amorphous 65.8SiO2–19.5Y2O3–14.8Sc2O3 (mol%)
functional: HSE06
remark: a learned potential made the glass
calculated band gap including tail states: 5.873 eV

amorphous Si0.37Al0.29Sr0.27Ti0.07O0.894N0.461
functional: HSE06
remark: a learned potential made the glass
calculated band gap including tail states: 3.715 eV

amorphous Si54La46 oxynitride with 40% N
functional: r2SCAN
remark: a learned potential made the glass
calculated band gap including tail states: 3.174 eV

amorphous 51.8Al2O3–23.7Ta2O5–24.6SiO2 (mol%)
functional: HSE06
remark: a learned potential made the glass
calculated band gap including tail states: 4.863 eV